DFT results

Calculations on the ligand transfer F* + AlCl(CH3)2 → Cl* + AlF(CH3)2, which hands Cl to a top Zr atom (originally bonded to 6 F) on ZrF4 (β polymorph), (-111) surface (1.80 nm^2 surface supercell) with r2SCAN+rVV10 yield a bond length of the newly formed Cl–Zr bond in the product state of 2.33 Å.